Simulation summary

## AlLi3P2 (Ibam)
r2SCAN with spin-orbit coupling results
valley splitting of the valence edge in r2SCAN: 0.000 meV

## PtRuSb2Zr2 (R3m)
r2SCAN with spin-orbit coupling results
valley splitting of the valence edge in r2SCAN: 0.000 meV

## CsPbBi (C2221)
r2SCAN with spin-orbit coupling results
valley splitting of the valence edge in r2SCAN: 0.000 meV

## FO4PbRe (P21)
r2SCAN with spin-orbit coupling results
valley splitting of the valence edge in r2SCAN: 6 meV

## Cs4In2Li2Pb7 (C2)
r2SCAN with spin-orbit coupling results
valley splitting of the valence edge in r2SCAN: 77 meV

## elpasolite Br6Cs2NaY
r2SCAN with spin-orbit coupling results
valley splitting of the valence edge in r2SCAN: 0.000 meV

## ordered Cd0.5Zn0.5BeTe2 (I-42m)
r2SCAN with spin-orbit coupling results
valley splitting of the valence edge in r2SCAN: 0.000 meV

## half-Heusler TiNiSn (F-43m)
r2SCAN with spin-orbit coupling results
valley splitting of the valence edge in r2SCAN: 0.000 meV

## AsSeS (P3121)
r2SCAN with spin-orbit coupling results
valley splitting of the valence edge in r2SCAN: 5 meV

## LaTiTaO6 (C2)
r2SCAN with spin-orbit coupling results
valley splitting of the valence edge in r2SCAN: 19 meV

## AlAuTi (F-43m)
r2SCAN with spin-orbit coupling results
valley splitting of the valence edge in r2SCAN: 0.000 meV